{"compound": "SrAg₂Se₂", "space_group": "P-3m1", "method": "SevenNet-0 (machine-learned potential)", "atomic volume [Å³/atom]": 25}
{"compound": "KLi2LaAs2", "space_group": "C2/m", "method": "r²SCAN", "atomic volume [Å³/atom]": 25}
{"compound": "Ni₅GeSn", "space_group": "P4/mmm", "method": "AM05", "atomic volume [Å³/atom]": 13}
{"compound": "Ca4BiSe2I", "space_group": "I4/mmm", "method": "MS-PBEl", "atomic volume [Å³/atom]": 31}
{"compound": "Cd2Ge2PAs3", "space_group": "C2", "method": "B3PW91", "atomic volume [Å³/atom]": 25}
{"compound": "Y₂SiS", "space_group": "R-3m", "method": "GGA-PBEsol", "atomic volume [Å³/atom]": 22}
{"compound": "Mg₂HgZn₃Te₆", "space_group": "P3m1", "method": "r²SCAN", "atomic volume [Å³/atom]": 31}
{"compound": "CsTaF₆", "space_group": "Fm-3m", "method": "TM", "atomic volume [Å³/atom]": 29}
{"compound": "CuAl₄", "space_group": "I4/mmm", "method": "EAM (force field)", "atomic volume [Å³/atom]": 16}
{"compound": "Na₂AgAsO₄", "space_group": "I-4", "method": "GGA-PBEsol", "atomic volume [Å³/atom]": 14}
{"compound": "Mg₂BeHgZn₂TeS₅", "space_group": "P1", "method": "GGA-PBEsol", "atomic volume [Å³/atom]": 22}
{"compound": "Cu₄SnPbSe₆", "space_group": "Cm", "method": "HSEsol+SOC", "atomic volume [Å³/atom]": 23}